| formula | symmetry | case | theory | remark | formation energy E_f [eV] |
|---|---|---|---|---|---|
| CaCu₂Sr₂ | P4/mbm | Vac_Ca⁰, 30-atom cell, from the pure elements | r2SCAN+SOC | doubtful: it includes the strain energy of another functional's geometry | 0.72 |
| CuInPt₆ | P4/mmm | Vac_Pt⁰ (next to 4 Cu and 8 Pt), 32-atom cell, from the pure elements | r²SCAN | - | 1.58 |
| Al₃Hf₂Zr₂ | Cmmm | Al_Hf⁰, 28-atom cell, from the pure elements | LDA | doubtful: it includes the strain energy of another functional's geometry | 0.69 |
| ordered Mg₀.₂Hg₀.₂Zn₀.₆Te | Cm | Vac_Zn⁰ (site 2 of 3), 30-atom cell, from the pure elements | vdW-DF-cx | doubtful: it includes the strain energy of another functional's geometry | 2.08 |
| Al₂In₅N₂P₅ | Imm2 | Vac_Al⁰ (next to 4 P), 28-atom cell, from the pure elements | LDA | doubtful: it includes the strain energy of another functional's geometry | 4.53 |
| MoPt₁₄V | P4/mmm | Va_Pt⁰ (site 1 of 5), 32-atom cell, from the pure elements | r²SCAN | - | 0.94 |
| IO₂ | P2₁/c | Oᵢ⁰, 24-atom cell, O-rich | r2SCAN+D3(BJ) | - | 0.30 |
| CuNi₃O | Pm3̄m | Ni_Cu⁰, 40-atom cell, from the pure elements | GGA-PBEsol | - | 0.61 |
| As₃In₆P₂Sb | Pmm2 | Vac_In⁰ (site 4 of 4), 24-atom cell, from the pure elements | N12 | doubtful: it includes the strain energy of another functional's geometry | 2.66 |
| ordered Ga₀.₆₂₅Al₀.₃₇₅As₀.₂₅Sb₀.₇₅ | Pm | Vac_Sb⁰ (site 4 of 6), 32-atom cell, from the pure elements | LDA | doubtful: it includes the strain energy of another functional's geometry | 3.08 |
| GeSi₇Ti₃V | P2 | Va_Ti⁰ (next to 10 Si), 36-atom cell, from the pure elements | HSE | doubtful: it includes the strain energy of another functional's geometry | 4.26 |
| P₃Ti₄ | I4̄3d | Tiᵢ⁰, 28-atom cell, P-rich | vdW-DF-C09 | doubtful: it includes the strain energy of another functional's geometry | 6.14 |